Relaxed structures from a DFT study of these cases:
- an N vacancy with added H near the interface of Al2SiO5 on GaN(0001)
- an N vacancy near the interface of Al2SiO5 on GaN(0001)

They can include metastable forms and reference structures, such as a clean host or a free molecule. Learned potentials proposed many of the starting structures, and made any amorphous part.

A periodic cell (Al30Ga75H5N74O76Si15, charge +2), relaxed in r2SCAN:
275
Lattice="11.4785 0 0 -0.4415 11.47 0 0.5053 -0.5656 23.5528" pbc="T T T"
N 3.586 0.915 0.042
N 0.99 10.129 0.047
N 0.466 1.657 0.071
N 2.697 3.954 0.088
N 8.072 5.54 0.091
N 10.276 7.84 0.065
N 7.236 8.598 0.072
N 9.379 10.863 0.096
Ga 8.457 0.711 0.52
Ga 5.384 1.484 0.502
Ga 3.636 7.529 0.548
Ga 7.569 3.722 0.573
Ga 4.507 4.505 0.585
Ga 1.419 5.286 0.639
Ga 9.874 5.998 0.62
Ga 6.693 6.813 0.642
Ga 5.845 9.828 0.582
Ga 2.809 10.549 0.609
Ga 2.244 2.184 0.698
Ga 10.691 2.995 0.672
Ga 0.581 8.323 0.663
Ga 8.939 9.072 0.745
Ga -0.333 11.372 0.733
N 8.465 0.666 2.505
N 5.393 1.424 2.492
N 7.596 3.715 2.539
N 3.612 7.542 2.548
N 2.29 2.17 2.628
N 10.687 2.955 2.617
N 4.507 4.474 2.561
N 1.424 5.269 2.594
N 9.825 6.016 2.582
N 6.72 6.788 2.599
N 0.558 8.313 2.602
N 5.84 9.862 2.551
N 2.75 10.598 2.576
N 8.944 9.081 2.663
N -0.35 11.36 2.656
Ga 6.709 0.167 3.188
Ga 3.64 0.904 3.21
Ga 8.91 2.441 3.198
Ga 5.828 3.204 3.176
Ga 2.747 3.971 3.206
Ga 11.14 4.741 3.229
Ga 8.045 5.502 3.189
Ga 4.941 6.264 3.175
Ga 1.878 7.036 3.238
Ga 10.271 7.791 3.24
Ga 7.15 8.573 3.217
Ga 4.072 9.32 3.191
Ga 9.347 10.88 3.247
Ga 0.529 1.679 3.27
Ga 0.996 10.095 3.253
N 5.829 3.195 5.147
N 4.939 6.254 5.14
N 6.708 0.15 5.162
N 3.625 0.898 5.185
N 0.541 1.664 5.224
N 8.925 2.422 5.167
N 2.736 3.947 5.174
N 11.139 4.715 5.182
N 8.046 5.49 5.152
N 1.859 7.021 5.192
N 10.261 7.792 5.193
N 7.148 8.564 5.179
N 4.06 9.321 5.17
N 0.976 10.094 5.214
N 9.356 10.867 5.204
Ga 8.463 0.653 5.83
Ga 5.383 1.422 5.796
Ga 2.307 2.171 5.843
Ga 10.691 2.934 5.821
Ga 7.599 3.702 5.768
Ga 4.498 4.476 5.776
Ga 1.425 5.227 5.809
Ga 9.816 5.995 5.78
Ga 6.702 6.761 5.76
Ga 3.634 7.527 5.79
Ga 0.55 8.303 5.824
Ga 8.922 9.068 5.793
Ga 5.82 9.834 5.804
Ga 2.743 10.589 5.834
Ga 11.563 -0.109 5.857
N 7.606 3.688 7.732
N 4.485 4.47 7.737
N 9.831 5.981 7.731
N 6.697 6.745 7.72
N 3.629 7.509 7.744
N 11.546 -0.112 7.841
N 8.447 0.637 7.806
N 5.365 1.431 7.771
N 2.311 2.143 7.84
N 10.708 2.91 7.792
N 1.425 5.209 7.766
N 0.559 8.307 7.786
N 8.927 9.055 7.756
N 5.81 9.822 7.782
N 2.726 10.579 7.836
Ga 5.821 3.226 8.328
Ga 8.051 5.491 8.3
Ga 10.262 7.77 8.342
Ga 7.161 8.52 8.329
Ga 6.656 0.156 8.408
Ga 3.646 0.884 8.436
Ga 8.936 2.425 8.385
Ga 2.744 3.943 8.439
Ga 11.144 4.7 8.383
Ga 4.936 6.236 8.389
Ga 1.875 6.994 8.378
Ga 4.044 9.265 8.402
Ga 9.33 10.827 8.441
Ga 0.552 1.658 8.505
Ga 0.94 10.089 8.45
N 8.082 5.499 10.237
N 5.84 3.344 10.289
N 1.878 6.986 10.318
N 10.287 7.748 10.278
N 7.186 8.453 10.293
N 6.609 0.1 10.357
O 3.684 0.706 10.417
N 8.944 2.421 10.365
N 2.735 3.932 10.398
N 11.15 4.681 10.359
N 4.938 6.222 10.36
N 4.038 9.218 10.388
N 9.271 10.815 10.432
N 0.573 1.653 10.512
N 0.868 10.101 10.501
H 5.652 2.392 10.581
Ga 5.879 9.675 10.795
Ga 8.366 0.661 10.929
Ga 7.645 3.762 10.85
Ga 9.829 5.99 10.858
Ga 6.718 6.686 10.897
Ga 0.538 8.225 10.917
Ga 10.702 2.932 11.041
Ga 4.458 4.495 11.045
Ga 1.426 5.23 10.963
Ga 8.935 8.958 11.003
Ga 2.657 10.413 10.999
Ga 11.422 -0.068 11.129
Ga 3.611 7.435 11.104
Ga 2.326 2.216 11.371
Ga 5.269 0.39 11.776
H 9.046 8.573 12.477
O 5.807 10.323 12.577
O 7.585 3.862 12.698
O 9.794 5.719 12.725
O 6.84 6.426 12.708
O 0.929 8.093 12.723
O 3.35 10.815 12.726
O 8.138 1.026 12.806
O 5.429 1.848 12.861
O 4.188 4.24 12.946
O 1.194 5.379 12.883
O 3.544 7.1 12.901
O 10.793 0.304 12.971
O 10.909 3.13 13.029
Al 7.082 2.338 13.411
Al 3.795 2.4 13.52
Al 11.121 4.844 13.512
Al 8.193 5.46 13.511
Al 9.206 0.054 13.828
Al 2.132 6.64 13.789
O 7.969 9.962 13.897
Al 11.106 1.697 14.072
Si 0.543 8.812 14.118
Si 6.304 10.009 14.087
O 1.38 10.191 14.219
Al 6.334 7.039 14.316
Si 2.808 10.961 14.296
O 10.485 8.973 14.395
O 3.236 1.061 14.508
Si 4.286 4.815 14.496
O 5.754 8.612 14.594
O 8.098 7.08 14.666
Al 8.855 8.639 14.828
O 8.745 4.529 14.895
O 5.587 5.602 14.911
O 6.472 -0.265 15.094
O 7.143 2.447 15.074
O 4.084 3.293 15.134
O 2.958 5.567 15.126
O 1.138 7.572 15.061
O 9.73 1.048 15.207
O 0.807 1.804 15.244
O 11.194 5.287 15.277
O 3.54 10.45 15.715
Si 9.761 4.813 16.04
O 8.656 9.509 16.276
Al 0.113 6.799 16.444
Al 5.667 -0.281 16.641
Al 1.161 0.921 16.63
Si 6.697 2.505 16.567
O 5.328 1.58 16.796
Al 3.654 2.494 16.773
O 10.131 3.388 16.801
O 0.822 10.647 16.765
Al 9.525 1.48 16.957
O 1.818 3.563 16.997
Al 2.812 5.124 17.01
O 9.71 6.157 16.974
O 6.656 3.946 17.227
O 2.769 1.038 17.319
O 11.149 8.253 17.3
Al 2.701 10.68 17.329
O 1.466 6.245 17.436
O 7.794 1.617 17.458
Al 0.262 3.312 17.699
O 4.06 3.958 17.75
O 3.892 6.651 17.701
O 6.725 6.823 17.718
Si 8.184 9.8 17.748
O 6.566 10.207 17.705
O 11.342 1.455 17.848
Si 0.413 9.505 17.884
O 9.415 -0.181 18.136
O 2.039 9.109 18.127
O 4.252 10.816 18.143
Al 8.436 6.764 18.242
Si 5.338 6.935 18.517
Al 2.424 7.388 18.473
Al 5.612 4.125 18.613
O 8.508 8.515 18.673
O 11.3 4.165 19.131
O 11.283 10.292 19.117
Al 10.761 0.226 19.23
O 4.994 8.351 19.237
Al 5.478 10.095 19.195
O 9.179 2.567 19.34
O 8.811 5.33 19.272
Al 7.57 1.74 19.372
O 5.41 5.629 19.548
O 6.214 2.813 19.611
Si 9.751 4.102 19.651
O 7.132 0.077 19.943
O 2.063 6.986 20.062
O 10.677 0.924 20.896
O 5.35 10.048 21.065
O 1.726 -0.374 21.301
O 7.695 1.996 21.314
O 1.414 2.572 21.309
O 10.119 3.794 21.27
O 2.332 4.732 21.307
O 9.379 7.314 21.287
O 8.044 9.841 21.334
O 4.619 2.621 21.4
O 6.352 7.517 21.353
O 0.224 8.65 21.445
O 2.929 9.062 21.364
Si 6.249 2.937 21.515
O 6.693 4.483 21.488
Al 5.672 5.889 21.519
O 0.265 6.019 21.468
Si 2.429 6.36 21.501
O 4.057 6.699 21.498
Si 6.766 10.799 21.476
Al 9.448 2.138 21.593
Al 0.461 4.235 21.59
Al 4.607 8.464 21.554
Al 7.928 8.136 21.739
Al 0.832 0.994 21.769
Al 3.055 3.206 21.791
Si 1.512 9.593 21.822
Si 10.865 7.316 21.857
H 4.04 0.342 22.574
H 8.532 4.985 22.623
H 9.891 10.217 22.629
N 7.185 -0.347 23.253
N 6.321 2.681 23.414
N 2.315 6.517 23.375
N 9.468 1.922 23.464
N 11.689 4.16 23.524
N 5.473 5.711 23.536
N 4.628 8.739 23.509

A periodic cell (Al30Ga75H5N74O76Si15, charge +2), relaxed in r2SCAN:
275
Lattice="11.4785 0 0 -0.4415 11.47 0 0.5053 -0.5656 23.5528" pbc="T T T"
N 3.559 0.917 0.037
N 0.965 10.134 0.04
N 0.439 1.658 0.071
N 2.666 3.961 0.083
N 8.035 5.544 0.097
N 10.252 7.845 0.067
N 7.205 8.592 0.075
N 9.348 10.862 0.096
Ga 8.428 0.715 0.516
Ga 5.356 1.481 0.502
Ga 3.602 7.527 0.544
Ga 10.657 3.005 0.647
Ga 7.54 3.721 0.562
Ga 4.474 4.51 0.583
Ga 1.386 5.296 0.619
Ga 9.844 5.997 0.605
Ga 6.657 6.814 0.644
Ga 5.818 9.826 0.585
Ga 2.782 10.552 0.605
Ga 2.216 2.19 0.688
Ga 0.559 8.326 0.657
Ga 8.907 9.072 0.743
Ga -0.364 11.371 0.725
N 8.422 0.673 2.5
N 5.358 1.431 2.489
N 7.555 3.724 2.532
N 3.578 7.555 2.546
N 2.254 2.181 2.615
N 10.644 2.969 2.596
N 4.474 4.487 2.558
N 1.388 5.287 2.578
N 9.786 6.029 2.57
N 6.68 6.8 2.603
N 0.524 8.326 2.597
N 5.803 9.872 2.554
N 2.717 10.608 2.57
N 11.089 11.364 2.647
N 8.903 9.089 2.662
Ga 6.667 0.176 3.193
Ga 3.605 0.916 3.198
Ga 0.486 1.691 3.239
Ga 8.868 2.45 3.18
Ga 5.789 3.211 3.17
Ga 2.71 3.988 3.181
Ga 11.103 4.755 3.203
Ga 8.007 5.511 3.176
Ga 4.901 6.277 3.173
Ga 1.845 7.051 3.229
Ga 10.236 7.803 3.227
Ga 7.11 8.584 3.219
Ga 4.036 9.332 3.194
Ga 0.965 10.107 3.245
Ga 9.303 10.891 3.234
N 8.868 2.432 5.149
N 5.781 3.204 5.145
N 2.697 3.977 5.143
N 8.002 5.504 5.142
N 4.895 6.278 5.141
N 6.652 0.167 5.176
N 3.582 0.922 5.163
N 0.485 1.68 5.188
N 11.096 4.739 5.156
N 1.825 7.048 5.185
N 10.222 7.814 5.183
N 7.097 8.584 5.186
N 4.018 9.346 5.177
N 0.945 10.114 5.207
N 9.298 10.883 5.191
Ga 6.661 6.775 5.75
Ga 11.513 -0.098 5.814
Ga 8.407 0.668 5.827
Ga 5.322 1.437 5.817
Ga 2.257 2.199 5.787
Ga 10.634 2.956 5.77
Ga 7.55 3.715 5.755
Ga 4.458 4.494 5.756
Ga 1.385 5.251 5.771
Ga 9.773 6.016 5.756
Ga 3.596 7.556 5.796
Ga 0.512 8.327 5.812
Ga 8.876 9.085 5.78
Ga 5.77 9.854 5.824
Ga 2.711 10.629 5.84
N 2.224 2.208 7.744
N 10.626 2.948 7.73
N 7.552 3.704 7.721
N 4.452 4.494 7.72
N 1.385 5.25 7.728
N 9.785 6.01 7.709
N 6.658 6.759 7.711
N 8.875 9.07 7.746
N 11.485 -0.11 7.788
N 8.377 0.648 7.816
N 5.282 1.447 7.803
N 3.598 7.55 7.765
N 0.522 8.339 7.781
N 5.75 9.843 7.824
N 2.702 10.648 7.84
Ga 5.773 3.237 8.328
Ga 11.105 4.724 8.323
Ga 8.011 5.501 8.283
Ga 10.219 7.796 8.314
Ga 7.111 8.531 8.32
Ga 6.579 0.183 8.439
Ga 0.463 1.681 8.368
Ga 8.879 2.442 8.367
Ga 2.701 3.984 8.369
Ga 4.904 6.253 8.378
Ga 1.837 7.02 8.354
Ga 3.971 9.318 8.447
Ga 0.93 10.142 8.414
Ga 9.275 10.839 8.419
Ga 3.525 0.975 8.554
N 8.059 5.491 10.22
N 0.497 1.65 10.339
N 8.924 2.427 10.345
N 5.827 3.315 10.299
N 11.139 4.702 10.283
N 1.849 6.985 10.304
N 10.236 7.757 10.27
N 7.142 8.44 10.276
N 6.555 0.096 10.43
N 2.72 3.94 10.356
N 4.932 6.185 10.358
N 0.869 10.131 10.406
N 9.234 10.806 10.423
N 3.982 9.208 10.476
H 5.652 2.354 10.576
Ga 2.407 2.014 10.721
Ga 9.811 5.978 10.814
Ga 0.486 8.238 10.818
Ga 5.842 9.644 10.808
Ga 7.628 3.758 10.852
Ga 1.401 5.216 10.932
Ga 6.709 6.673 10.906
Ga 11.421 -0.072 11.011
Ga 8.373 0.672 10.959
Ga 10.709 2.955 10.961
Ga 4.445 4.454 11.037
Ga 8.88 8.962 11.006
Ga 3.603 7.361 11.091
Ga 2.495 10.017 11.393
Ga 5.468 0.282 12.042
H 8.91 8.513 12.465
O 1.256 8.647 12.517
O 5.96 10.236 12.644
O 2.325 2.026 12.651
O 7.62 3.871 12.702
O 9.847 5.692 12.671
O 6.898 6.435 12.712
O 8.301 1.066 12.84
O 1.202 5.509 12.842
O 3.432 10.86 12.815
O 11.106 0.394 12.874
O 5.504 1.859 12.917
O 11.162 3.168 12.863
O 3.594 7.09 12.903
O 4.195 4.189 12.962
Al 0.685 1.782 13.457
Al 7.211 2.348 13.465
Al 11.171 4.839 13.482
Al 8.274 5.464 13.496
Al 3.854 2.376 13.606
Al 9.552 0.23 13.868
Al 2.28 6.52 13.85
O 8.202 10.108 13.925
Si 0.712 8.916 14.041
O 10.63 8.981 14.22
Si 6.558 10.053 14.16
Al 6.486 7.061 14.344
O 1.522 10.273 14.387
Si 4.398 4.791 14.509
Si 2.98 10.963 14.459
O 8.266 7.088 14.604
O 3.552 1.045 14.726
O 6.016 8.653 14.683
Al 9.012 8.679 14.772
O 8.849 4.517 14.863
O 5.67 5.632 14.889
O 1.21 7.564 14.87
O 6.529 -0.239 15.106
O 0.911 1.737 15.125
O 7.253 2.452 15.126
O 3.035 5.492 15.142
O 4.226 3.291 15.171
O 11.255 5.294 15.244
O 9.769 0.817 15.437
O 3.671 10.368 15.839
Si 9.836 4.794 16.044
O 8.719 9.363 16.299
Al 0.158 6.804 16.358
Al 1.186 1.01 16.617
Si 6.805 2.484 16.618
Al 5.754 -0.348 16.677
Al 3.848 2.38 16.742
O 5.458 1.524 16.837
O 0.888 10.73 16.835
O 10.143 3.429 16.901
Al 9.573 1.356 17.022
O 1.693 3.597 17.043
Al 2.786 5.04 17.04
O 9.769 6.158 16.958
O 11.229 8.309 17.118
O 2.818 1.074 17.341
O 6.659 3.929 17.251
O 1.507 6.284 17.362
Al 2.747 10.722 17.419
O 7.87 1.627 17.557
O 4.044 3.871 17.747
O 3.922 6.59 17.684
O 6.751 6.798 17.685
Si 8.24 9.734 17.749
O 6.616 10.156 17.701
Al 11.691 3.317 17.84
Si 0.463 9.508 17.841
O 11.359 1.447 17.907
O 2.084 9.106 18.112
O 9.447 -0.258 18.189
Al 8.462 6.743 18.207
O 4.311 10.845 18.211
Al 2.475 7.384 18.435
Si 5.365 6.903 18.491
Al 5.592 4.087 18.624
O 8.54 8.466 18.706
O 11.297 10.191 19.119
O 5.012 8.326 19.191
Al 5.524 10.061 19.211
Al 10.804 0.142 19.266
O 11.301 4.15 19.31
O 8.805 5.331 19.265
Al 7.555 1.715 19.423
O 9.158 2.57 19.499
O 5.421 5.607 19.535
O 6.19 2.782 19.628
Si 9.709 4.121 19.739
O 7.146 0.035 19.951
O 2.058 6.974 20.011
O 10.668 0.895 20.905
O 5.351 10.012 21.07
O 1.712 -0.37 21.289
O 1.388 2.566 21.304
O 2.31 4.728 21.282
O 9.363 7.281 21.301
O 7.633 1.944 21.356
O 4.582 2.604 21.406
O 10.045 3.845 21.362
O 6.328 7.497 21.354
O 0.194 8.663 21.447
O 2.904 9.05 21.357
O 8.037 9.817 21.357
Si 6.21 2.915 21.533
Al 0.432 4.239 21.535
O 6.659 4.461 21.493
Al 5.641 5.874 21.512
O 0.297 6.051 21.474
Si 2.38 6.36 21.471
O 4.024 6.689 21.482
Si 6.76 10.777 21.492
Al 9.41 2.139 21.56
Al 4.581 8.448 21.571
Al 7.908 8.109 21.74
Al 0.813 0.993 21.773
Al 3.023 3.207 21.787
Si 1.491 9.596 21.815
Si 10.851 7.324 21.863
H 4.016 0.348 22.568
H 8.498 4.987 22.63
H 9.854 10.216 22.63
N 7.157 -0.358 23.262
N 9.435 1.92 23.448
N 6.283 2.68 23.426
N 2.291 6.523 23.366
N 11.665 4.168 23.501
N 5.441 5.711 23.533
N 4.599 8.737 23.513

A periodic cell (Al30Ga75H5N74O76Si15, charge +1, net moment 1 μB), relaxed in r2SCAN:
275
Lattice="11.4785 0 0 -0.4415 11.47 0 0.5053 -0.5656 23.5528" pbc="T T T"
N 3.576 0.943 0.032
N 7.225 8.625 0.048
N 0.985 10.155 0.039
N 0.456 1.682 0.061
N 2.684 3.983 0.086
N 8.061 5.573 0.078
N 10.27 7.866 0.065
N 9.369 10.89 0.079
Ga 8.448 0.743 0.5
Ga 5.373 1.514 0.495
Ga 7.559 3.754 0.545
Ga 3.625 7.553 0.538
Ga 10.673 3.025 0.642
Ga 4.496 4.537 0.576
Ga 1.403 5.316 0.623
Ga 9.863 6.024 0.606
Ga 6.683 6.846 0.625
Ga 5.836 9.851 0.565
Ga 2.806 10.573 0.589
Ga 2.231 2.212 0.685
Ga 0.573 8.352 0.654
Ga 8.925 9.099 0.723
Ga -0.343 11.396 0.713
N 8.458 0.706 2.485
N 5.384 1.465 2.481
N 7.583 3.761 2.515
N 4.499 4.521 2.55
N 3.604 7.583 2.539
N 5.834 9.899 2.535
N 2.277 2.214 2.615
N 10.672 3.001 2.59
N 1.411 5.321 2.577
N 9.812 6.061 2.569
N 6.71 6.83 2.585
N 0.55 8.355 2.591
N 8.934 9.118 2.642
N 2.745 10.638 2.557
N -0.358 11.394 2.634
Ga 6.702 0.205 3.166
Ga 3.631 0.945 3.185
Ga 0.506 1.719 3.231
Ga 8.893 2.488 3.167
Ga 5.82 3.25 3.153
Ga 2.737 4.026 3.174
Ga 11.128 4.789 3.204
Ga 8.033 5.545 3.177
Ga 4.934 6.31 3.168
Ga 1.871 7.086 3.229
Ga 10.263 7.836 3.228
Ga 7.144 8.612 3.203
Ga 4.067 9.36 3.176
Ga 0.993 10.135 3.233
Ga 9.338 10.915 3.221
N 6.705 0.2 5.138
N 8.902 2.483 5.129
N 5.818 3.25 5.12
N 2.729 4.027 5.136
N 8.034 5.542 5.142
N 4.934 6.314 5.134
N 3.613 0.957 5.158
N 0.508 1.713 5.181
N 11.128 4.782 5.154
N 1.856 7.092 5.181
N 10.26 7.851 5.182
N 7.145 8.613 5.161
N 4.058 9.375 5.152
N 0.982 10.145 5.191
N 9.353 10.908 5.173
Ga 2.277 2.251 5.744
Ga 11.561 -0.074 5.822
Ga 8.472 0.708 5.786
Ga 5.38 1.477 5.757
Ga 10.663 3.002 5.769
Ga 7.58 3.756 5.762
Ga 4.498 4.532 5.757
Ga 1.413 5.302 5.778
Ga 9.803 6.058 5.769
Ga 6.697 6.819 5.762
Ga 3.631 7.589 5.795
Ga 0.545 8.367 5.829
Ga 8.913 9.117 5.79
Ga 5.819 9.881 5.787
Ga 2.746 10.643 5.813
N 8.482 0.699 7.742
N 5.357 1.478 7.732
N 2.235 2.279 7.716
N 10.662 3.003 7.724
N 7.572 3.744 7.726
N 4.49 4.525 7.718
N 1.411 5.314 7.73
N 9.816 6.059 7.718
N 6.694 6.812 7.719
N 3.635 7.589 7.75
N 8.919 9.108 7.75
N 5.815 9.879 7.75
N 11.561 -0.086 7.798
N 0.564 8.394 7.795
N 2.75 10.667 7.823
Ga 6.703 0.203 8.329
Ga 3.569 1.027 8.292
Ga 11.134 4.78 8.345
Ga 8.038 5.545 8.3
Ga 0.477 1.719 8.355
Ga 8.911 2.487 8.365
Ga 5.798 3.259 8.367
Ga 2.731 4.059 8.357
Ga 4.936 6.294 8.389
Ga 1.877 7.084 8.387
Ga 10.265 7.842 8.357
Ga 7.148 8.589 8.36
Ga 4.067 9.348 8.441
Ga 9.339 10.877 8.419
Ga 0.997 10.168 8.491
N 8.062 5.533 10.229
N 6.731 0.199 10.252
N 0.47 1.694 10.323
N 8.933 2.488 10.332
N 5.771 3.203 10.327
N 2.728 4.051 10.334
N 11.156 4.759 10.3
N 4.948 6.222 10.35
N 1.892 7.064 10.324
N 10.306 7.816 10.298
N 7.153 8.557 10.308
N 4.102 9.246 10.401
N 9.326 10.851 10.405
N 1.038 10.195 10.536
Ga 2.228 2.274 10.777
Ga 7.581 3.785 10.855
Ga 9.818 6.04 10.852
Ga 6.718 6.766 10.886
Ga 5.871 9.86 10.919
Ga 8.465 0.708 10.968
Ga 5.501 1.405 11.029
Ga 10.676 3.02 10.975
Ga 1.402 5.324 10.97
Ga 0.569 8.318 10.951
Ga 8.916 9.014 11.013
Ga 11.499 -0.064 11.056
H 4.014 0.472 11.087
Ga 4.489 4.487 11.059
Ga 3.65 7.453 11.115
Ga 2.845 10.339 11.336
H 9.021 8.655 12.492
O 2.278 2.007 12.622
O 5.998 10.453 12.6
O 7.582 3.838 12.7
O 9.79 5.676 12.696
O 6.828 6.393 12.669
O 8.387 1.098 12.837
O 5.513 1.83 12.838
O 0.944 8.195 12.754
O 11.107 0.36 12.899
O 11.131 3.148 12.866
O 4.132 4.114 12.914
O 1.165 5.451 12.866
O 3.563 6.986 12.882
O 3.348 10.028 13.049
Al 7.17 2.279 13.441
Al 0.655 1.759 13.473
Al 11.123 4.821 13.505
Al 8.191 5.443 13.51
Al 3.878 2.199 13.583
Al 2.148 6.63 13.811
Al 9.525 0.174 13.897
O 8.121 10.101 14.004
Si 6.429 10.1 14.085
Si 0.524 8.809 14.193
Al 6.316 7.026 14.268
Si 4.251 4.726 14.449
Si 2.87 10.674 14.438
O 3.503 0.775 14.493
O 5.912 8.649 14.538
O 10.463 8.855 14.477
O 1.286 10.205 14.476
O 8.092 7.027 14.621
O 5.54 5.564 14.827
O 8.788 4.473 14.857
Al 8.8 8.628 14.853
O 0.877 1.749 15.14
O 7.157 2.393 15.108
O 4.047 3.201 15.125
O 2.936 5.489 15.112
O 1.15 7.534 15.078
O 6.451 -0.295 15.181
O 11.201 5.249 15.275
O 9.786 0.757 15.471
O 3.533 10.252 15.917
Si 9.768 4.76 16.038
Al 0.083 6.769 16.444
O 8.577 9.248 16.413
Al 1.058 0.855 16.553
Si 6.681 2.45 16.593
Al 5.602 -0.357 16.683
O 5.302 1.546 16.841
Al 3.626 2.447 16.793
O 10.109 3.379 16.868
O 0.751 10.618 16.91
Al 9.492 1.366 17.018
O 1.773 3.534 17.016
Al 2.771 5.08 16.993
O 9.686 6.126 16.951
O 6.623 3.912 17.218
O 2.695 1.007 17.266
O 1.449 6.211 17.433
O 11.141 8.183 17.381
Al 2.639 10.67 17.445
O 7.774 1.609 17.537
Al 11.709 3.262 17.741
O 4.027 3.936 17.743
O 3.874 6.644 17.697
O 6.692 6.809 17.721
Si 8.125 9.719 17.835
O 6.511 10.156 17.772
O 11.311 1.41 17.882
Si 0.369 9.447 17.984
O 9.363 -0.265 18.222
Al 8.413 6.754 18.226
O 2.002 9.084 18.223
O 4.197 10.859 18.257
Si 5.307 6.933 18.524
Al 2.398 7.357 18.463
Al 5.583 4.121 18.596
O 8.429 8.463 18.823
O 11.302 4.131 19.19
Al 5.43 10.095 19.241
O 11.211 10.197 19.228
Al 10.737 0.164 19.261
O 8.801 5.326 19.267
O 4.953 8.336 19.28
Al 7.531 1.742 19.396
O 9.154 2.56 19.448
O 6.192 2.837 19.633
O 5.38 5.618 19.551
Si 9.736 4.11 19.674
O 7.089 0.092 19.972
O 2.052 6.98 20.061
O 10.667 0.919 20.908
O 5.342 10.045 21.099
O 1.733 -0.354 21.296
O 7.65 1.99 21.346
O 1.403 2.583 21.302
O 10.092 3.834 21.302
O 2.316 4.742 21.308
O 9.375 7.315 21.299
O 6.343 7.517 21.349
O 8.036 9.872 21.35
O 4.597 2.625 21.412
O 2.921 9.065 21.362
Al 9.421 2.158 21.545
Si 6.226 2.95 21.515
O 6.683 4.494 21.499
Al 5.66 5.894 21.507
O 0.265 6.039 21.472
Si 2.411 6.369 21.5
O 4.042 6.697 21.505
Al 4.598 8.455 21.534
O 0.222 8.663 21.454
Si 6.75 10.819 21.489
Al 0.444 4.249 21.558
Al 7.921 8.155 21.698
Al 0.819 1.007 21.758
Al 3.037 3.22 21.79
Si 1.509 9.609 21.813
Si 10.861 7.332 21.858
H 4.032 0.377 22.564
H 8.53 5.021 22.61
H 9.876 10.246 22.613
N 7.17 -0.324 23.262
N 9.452 1.95 23.437
N 6.302 2.71 23.42
N 2.303 6.541 23.372
N 11.679 4.187 23.509
N 5.463 5.736 23.532
N 4.618 8.756 23.501
